Simulation summary

| Crystal | Space group | Method | Volume per atom [Å^3/atom] |
|---|---|---|---|
| FeAs2S4 | Pnma | r²SCAN | 21 |
| Nb₃Mo | Fm3̄m | r²SCAN | 17 |
| DyTiSi | P4/nmm | r²SCAN | 21 |
| ZrNiIn | Pmma | r²SCAN | 18 |